## ytterbium manganite in P63cm, #185
r2SCAN+U results
minimum Mn–O interatomic distance: 1.88 Å
minimum Yb–O interatomic distance: 2.24 Å

## Sr2Pd6Ge in C2/m, #12
r²SCAN results
minimum Pd–Ge interatomic distance: 2.48 Å
minimum Sr–Pd interatomic distance: 3.00 Å

## HfCo3B in Pm-3m, #221
r²SCAN results
minimum Co–B interatomic distance: 1.92 Å
minimum Hf–Co interatomic distance: 2.72 Å

## Zr2AuGa in P4/mmm, #123
r²SCAN results
minimum Zr–Au interatomic distance: 2.98 Å
minimum Zr–Ga interatomic distance: 2.98 Å

## C21H16Cl2O in C2/c
r2SCAN+rVV10 results
minimum C–H interatomic distance: 1.08 Å
minimum C–O interatomic distance: 1.24 Å
d_NN(C–C): 1.36 Å
minimum C–Cl interatomic distance: 1.73 Å

## LiCe2ScS5 in Cmc21, #36
r²SCAN results
minimum Li–S interatomic distance: 2.29 Å
minimum Sc–S interatomic distance: 2.47 Å
minimum Ce–S interatomic distance: 2.87 Å

## Sr2IrCuGa4 in Amm2
r²SCAN results
minimum Cu–Ga interatomic distance: 2.49 Å
minimum Ir–Ga interatomic distance: 2.55 Å
minimum Sr–Ir interatomic distance: 3.09 Å
minimum Sr–Cu interatomic distance: 3.11 Å

## C4H18Cl3GdN6O8 in C2/c, #15
r2SCAN+rVV10 results
minimum O–H interatomic distance: 0.98 Å
minimum N–H interatomic distance: 1.01 Å
minimum C–O interatomic distance: 1.25 Å
minimum H–Cl interatomic distance: 2.07 Å
minimum Gd–O interatomic distance: 2.35 Å